Computed values

| Compound | Symmetry | Case | Theory | Remark | Result |
|---|---|---|---|---|---|
| (010)-oriented In4GaPAs4 surface | Cm | d_slab = 4.2 Å | DFT-HSE06 | - | theoretical E_g (direct) 2.369 eV |
| VIrRh4 | Cmmm | - | DFT-PBEsol | - | elastic-constant Debye temperature T_D 503.3 K |
| Be2SnSiAs4 | I-4 | - | DFT-HSE06 | - | theoretical widest band gap in the vicinity of the Fermi level 1.340 eV; theoretical energy of the lowest unoccupied state relative to the highest occupied state 1.340 eV |
| KHO | P21/c | neutral He interstitial, 24-atom cell, from the pure elements | mBEEF | doubtful: it includes the strain energy of another functional's geometry | defect formation enthalpy ΔH_f 0.49 eV |
| RhCu2 | P-3m1 | (0001) surface, 18.8 Å film | DFT-HSE06 | doubtful | E_vac − E_F 4.79 eV |
| Ir8Rh | - | (100) surface slab, ~8 Å slab cut parallel to {110} of the cubic parent structure, with Ni occupying the outermost Ir sites | DFT-r2SCAN | doubtful | E_vac − E_F 4.58 eV |
| SrPtIn | - | (001) film, about 14 Å thick (on the ordered crystal's own axes), with Ni for the outermost Pt | HISS | - | average DOS within approximately ±0.2 eV of the Fermi level 0.420 states/eV per atom |
| Ti2Nb3Ge3 | P63/mcm | - | r2SCAN-L | - | average DOS within approximately ±0.4 eV of the Fermi level 0.879 states/eV per atom |
| GaBNP | C2/m | atomically thin sheet, 3L | HISS+SOC | doubtful: the k-points may have missed a band edge, or a crossing of bands | theoretical band-gap energy 2.55 eV |
| Ca2GeSiN4 | I-4 | - | SOGGA | - | theoretical widest band gap in the vicinity of the Fermi level 3.580 eV; theoretical energy of the lowest unoccupied state relative to the highest occupied state 3.580 eV |
| 1T-zirconium ditelluride | P-3m1 | - | rev-vdW-DF2 | - | average DOS within approximately ±0.4 eV of the Fermi level 0.347 states/eV per atom |
| Sc2TaNbO8 | P2 | - | DFT-HSE06 | - | theoretical band-gap energy 4.95 eV |
| Ag5Au3CuSn2 | Cm | - | WC | - | average DOS within approximately ±0.4 eV of the Fermi level 0.325 states/eV per atom |
| (010)-oriented YNiGa surface | Pnma | d_slab = 4.2 Å | DFT-r2SCAN | - | average DOS within approximately ±0.2 eV of the Fermi level 0.822 states/eV per atom |
| (110)-oriented PdAl4Si surface | I41/amd | d_slab = 6.3 Å | DFT-r2SCAN | - | E_vac − E_F 4.53 eV |
| Cs4Ac3YTe8 | C2/m | - | DFT-r2SCAN | doubtful | m_e* 0.52 m0 |